| compound | symmetry | method | distance to the next valence band [eV] |
|---|---|---|---|
| C8H2I3NO4Pb | No. 144 | r²SCAN+rVV10 | 0.00 |
| SrTeSe2 | Pm | r²SCAN+rVV10 | 0.95 |
| C7H8ClNO2 | No. 14 | r²SCAN+rVV10 | 0.00 |
| Bi2AlRb2Cs | No. 72 | r²SCAN+rVV10 | 0.12 |
| Rb3SrCd2Cl9 | P-3m1 | r²SCAN+rVV10 | 0.00 |
| ScOF (scandium oxyfluoride) | No. 59 | r²SCAN+rVV10 | 0.23 |
| Na2TmReN4 | Pmn21 | DFT (r2SCAN) | 0.00 |
| spinel SnInCuS4 | No. 74 | DFT (r2SCAN) | 0.00 |
| Sn2P2Se6 (tin selenohypodiphosphate) | No. 14 | r²SCAN+rVV10 | 0.00 |
| ordered Ba0.5Ca0.5As | No. 189 | r²SCAN+rVV10 | 0.00 |
| potassium sodalite (Al3K4Si3O12Cl) | - | DFT (r2SCAN) | 0.00 |
| Pb2Rb2Te2S | No. 12 | r²SCAN+rVV10 | 0.81 |
| C16H10AgF6N4O2Sb | P-1 | r²SCAN+rVV10 | 0.01 |
| Pm2LaRb3O6 | No. 12 | DFT (r2SCAN) | 0.01 |
| Ga2CuSe3Cl | No. 8 | r²SCAN+rVV10 | 0.23 |
| La2H2TeSe | No. 164 | DFT (r2SCAN) | 0.00 |
| TiPO4F | No. 15 | DFT (r2SCAN) | 0.00 |
| AlNa3S3 | No. 14 | DFT (r2SCAN) | 0.00 |
| C7H7NO4S | No. 14 | r²SCAN+rVV10 | 0.00 |
| CdNaPS4 | No. 82 | r²SCAN+rVV10 | 0.18 |
| Ba3GeS5 | No. 140 | r²SCAN+rVV10 | 0.18 |
| MoW3Te6Se2 | No. 187 | r²SCAN+rVV10 | 0.04 |
| PrYCu2O4 | P-3m1 | DFT (r2SCAN) | 0.00 |
| Rb2BiWO8P | No. 73 | DFT (r2SCAN) | 0.00 |